Simulation summary

DFT-PBE predicts that GaAlNAs (P222<sub>1</sub>, No. 17) has an energy of formation of -0.32 eV per atom.
DFT-PBE gives TiMo3N2 (Imm2) an energy of formation of -0.60 eV per atom.